r2SCAN+U+rVV10 gives RbMnIBr2 [P21/m] an average partial charge on rubidium by Bader partitioning of 0.84 e, an average partial charge on manganese by Bader partitioning of 1.29 e, an average partial charge on iodine by Bader partitioning of -0.68 e and an average partial charge on bromine by Bader partitioning of -0.72 e.

r²SCAN gives ScTa4B6 [Cmmm] an average partial charge on scandium by Bader partitioning of 1.56 e, an average partial charge on tantalum by Bader partitioning of 1.15 e and an average partial charge on boron by Bader partitioning of -1.03 e.

r²SCAN gives HfNb3B4 [Pmm2] an average partial charge on hafnium by Bader partitioning of 1.48 e, an average partial charge on niobium by Bader partitioning of 1.01 e and an average partial charge on boron by Bader partitioning of -1.13 e.

r2SCAN+U gives Ac2NiCoO6 [R-3] an average partial charge on nickel by Bader partitioning of 1.38 e, an average partial charge on cobalt by Bader partitioning of 1.63 e, an average partial charge on actinium by Bader partitioning of 2.29 e and an average partial charge on oxygen by Bader partitioning of -1.27 e.

r²SCAN gives BaNiCuGa [No. 160] an average partial charge on barium by Bader partitioning of 1.16 e, an average partial charge on nickel by Bader partitioning of -0.56 e, an average partial charge on copper by Bader partitioning of -0.41 e and an average partial charge on gallium by Bader partitioning of -0.19 e.

r2SCAN+U gives Sr2MoO4 [No. 61] an average partial charge on strontium by Bader partitioning of 1.60 e, an average partial charge on molybdenum by Bader partitioning of 2.31 e and an average partial charge on oxygen by Bader partitioning of -1.38 e.

r²SCAN predicts that Y3MgPd2 [No. 123] has an average partial charge on yttrium by Bader partitioning of 1.46 e, an average partial charge on magnesium by Bader partitioning of -0.59 e and an average partial charge on palladium by Bader partitioning of -1.90 e.

r²SCAN gives Mg2Pt2Al [No. 15] an average partial charge on magnesium by Bader partitioning of 1.61 e, an average partial charge on platinum by Bader partitioning of -2.48 e and an average partial charge on aluminum by Bader partitioning of 1.75 e.

r2SCAN+rVV10 predicts that Ge3BrCl5 [C2/m] has an average partial charge on germanium by Bader partitioning of 1.17 e, an average partial charge on bromine by Bader partitioning of -0.49 e and an average partial charge on chlorine by Bader partitioning of -0.60 e.

r²SCAN predicts that Ag2CdGeS4 [Pna21] has an average partial charge on silver by Bader partitioning of 0.45 e, an average partial charge on cadmium by Bader partitioning of 0.96 e, an average partial charge on germanium by Bader partitioning of 1.43 e and an average partial charge on sulfur by Bader partitioning of -0.82 e.

r²SCAN predicts that RuOF [No. 92] has an average partial charge on ruthenium by Bader partitioning of 1.61 e, an average partial charge on oxygen by Bader partitioning of -0.93 e and an average partial charge on fluorine by Bader partitioning of -0.67 e.

r²SCAN gives Ca2Rh2In3Sn [Cm] an average partial charge on calcium by Bader partitioning of 1.38 e, an average partial charge on rhodium by Bader partitioning of -1.24 e, an average partial charge on indium by Bader partitioning of -0.04 e and an average partial charge on tin by Bader partitioning of -0.17 e.

r2SCAN+U+rVV10 gives Rb2VCl4F [No. 123] an average partial charge on rubidium by Bader partitioning of 0.86 e, an average partial charge on vanadium by Bader partitioning of 1.91 e, an average partial charge on chlorine by Bader partitioning of -0.72 e and an average partial charge on fluorine by Bader partitioning of -0.76 e.

r2SCAN+rVV10 predicts that MnP2S6 [No. 5] has an average partial charge on manganese by Bader partitioning of 1.33 e, an average partial charge on phosphorus by Bader partitioning of 1.25 e and an average partial charge on sulfur by Bader partitioning of -0.64 e.

r²SCAN gives LaAgTiO4 [P4/nmm] an average partial charge on silver by Bader partitioning of 0.67 e, an average partial charge on lanthanum by Bader partitioning of 2.12 e, an average partial charge on titanium by Bader partitioning of 2.28 e and an average partial charge on oxygen by Bader partitioning of -1.27 e.

r²SCAN predicts that KPaUO6 [No. 74] has an average partial charge on potassium by Bader partitioning of 0.93 e, an average partial charge on protactinium by Bader partitioning of 3.00 e, an average partial charge on uranium by Bader partitioning of 3.04 e and an average partial charge on oxygen by Bader partitioning of -1.16 e.

r²SCAN predicts that Pd12Au3Sb [No. 123] has an average partial charge on palladium by Bader partitioning of -0.02 e, an average partial charge on gold by Bader partitioning of -0.17 e and an average partial charge on antimony by Bader partitioning of 0.72 e.

r²SCAN predicts that Ta6V7 [No. 166] has an average partial charge on tantalum by Bader partitioning of 0.06 e and an average partial charge on vanadium by Bader partitioning of -0.05 e.

r²SCAN predicts that Fe3PtP8 [No. 10] has an average partial charge on iron by Bader partitioning of 0.39 e, an average partial charge on platinum by Bader partitioning of -0.20 e and an average partial charge on phosphorus by Bader partitioning of -0.12 e.

r²SCAN gives La2NiRh [No. 11] an average partial charge on lanthanum by Bader partitioning of 1.22 e, an average partial charge on nickel by Bader partitioning of -1.01 e and an average partial charge on rhodium by Bader partitioning of -1.44 e.

r2SCAN+rVV10 gives Sr3Ca2Bi3 [No. 193] an average partial charge on strontium by Bader partitioning of 1.26 e, an average partial charge on calcium by Bader partitioning of 1.36 e and an average partial charge on bismuth by Bader partitioning of -2.06 e.

r²SCAN gives Nd2WC2 [P42/mnm] an average partial charge on neodymium by Bader partitioning of 1.32 e, an average partial charge on tungsten by Bader partitioning of 0.88 e and an average partial charge on carbon by Bader partitioning of -1.77 e.

r²SCAN gives Nb4SnB3 [No. 194] an average partial charge on niobium by Bader partitioning of 1.27 e, an average partial charge on tin by Bader partitioning of -0.60 e and an average partial charge on boron by Bader partitioning of -1.50 e.

r²SCAN predicts that YMnPdSi2 [No. 119] has an average partial charge on yttrium by Bader partitioning of 1.72 e, an average partial charge on manganese by Bader partitioning of 0.53 e, an average partial charge on palladium by Bader partitioning of -1.00 e and an average partial charge on silicon by Bader partitioning of -0.62 e.